{"compound": "Li2BaBi2S2", "space_group": "R-3m", "method": "r2SCAN+rVV10", "calculated energy gap [eV]": 0.9}
{"compound": "TlC4N3", "space_group": "P-1", "method": "r²SCAN", "volume [Å3/atom]": 19}
{"compound": "Au3TaTe4", "space_group": "P2/m", "method": "r2SCAN+rVV10", "density [g cm⁻³]": 9.69, "ΔE vs. competing phases [meV/atom]": 280, "atomization energy per atom [eV per atom]": 3.64}
{"compound": "ScSbCl6", "space_group": "R3", "method": "r2SCAN+rVV10", "formation enthalpy [eV per atom]": -1.8}